DFT results

[r²SCAN+rVV10] hydroxylated anatase TiO2(001) surface (4.7 terminal OH/nm²), surface O atom (bonded to Ti; accepting an H bond from N, accepting 2 H bonds from O; 0.2 Å below the adsorbate-free surface's top heavy atom) beside reacted trimethyl(pyrrolidino)silane (turned into C7H18NSi (with H from the slab, with no bond to the surface)), areal coverage of 0.78 per square nanometer (remark: the real surface's full reconstruction is left out; other products may be lower): O–Ti bond length = 1.72 Å, shortest H···acceptor distance among hydrogen bonds accepted from O = 1.53 Å, H-to-acceptor distance in the hydrogen bond received from nitrogen = 1.60 Å